DFT results

| Compound | Symmetry | Case | Functional | Remark | Substitution energy [eV] |
|---|---|---|---|---|---|
| HgZn6Te7 | P1, no. 1 | I on the Te site (I_Te) (site 1 of 7), 1 out of 14 | DFT (r2SCAN) | - | 0.90 |
| TaSn3S4Se4 | P2/m, no. 10 | Br on the Se site (Br_Se) (next to 3 Sn), 1 out of 8 | r2SCAN+D3(BJ) | - | -0.27 |
| inverse perovskite Sc3InN | - | W on the In site (W_In), 1 out of 8 | hybrid DFT (HSE06) | doubtful: it includes the strain energy of another functional's geometry | 2.49 |
| RhCo2Ni3Al6 | Amm2, no. 38 | Ga on the Co site (Ga_Co) (site 2 of 2), 1 out of 4 | DFT (r2SCAN) | - | 1.40 |
| MgZn4Te5 | I-4m2 | Cd substituting for Zn (site 1 of 2), 1 in 12 | DFT (LDA) | doubtful: it includes the strain energy of another functional's geometry | -0.03 |
| Mg6ZnGa | Amm2, no. 38 | Cd on the Ga site (Cd_Ga), 1 out of 8 | r2SCAN+D3(BJ)+SOC | doubtful: it includes the strain energy of another functional's geometry | -0.05 |
| YAP (yttrium orthoaluminate) | - | Se on the Al site (Se_Al), 1 out of 8 | BEEF-vdW | doubtful: it includes the strain energy of another functional's geometry | 10.02 |
| Zn2BiSbO6 | R-3, no. 148 | Se on the O site (Se_O), 1 out of 18 | r2SCAN+D3(BJ) | doubtful: it includes the strain energy of another functional's geometry | 2.64 |
| Zr2Cu2P3 | P-1, no. 2 | As on the P site (As_P) (next to 4 Cu and 3 Zr), 1 out of 12 | GAM | doubtful: it includes the strain energy of another functional's geometry | 0.81 |
| Sr4N2HBr | R-3m, no. 166 | O on the N site (O_N), 1 out of 8 | r2SCAN+D4 | doubtful: it includes the strain energy of another functional's geometry | -2.82 |
| MnFeAl2 | I-4m2, no. 119 | Zn on the Al site (Zn_Al) (site 2 of 2), 1 out of 18 | PET-OMat-S (machine-learned potential) | - | 0.58 |
| PtS (platinum(II) sulfide) | P42/m, no. 84 | Sn on the S site (Sn_S), 1 out of 16 | hybrid DFT (HSE06) | - | 2.38 |